DFT results

monoclinic Ge1 Se4 Sn1 [C2/m] (-0.75% biaxial strain in the (100) plane) was studied in optB88-vdW (remark: without LO-TO splitting), where its ω_max(Γ) equals 245 1/cm. rhombohedral Be1 Cd4 S1 Se4 [R3m] was studied in HSE06, where its atomic volume equals 25.8 Å³/atom.